Simulation summary

Crystal; Symmetry; Method; Mean distance from the In site to its 8 nearest neighbours [Å]
InRb5C2O6F2; Pm; r²SCAN; 2.892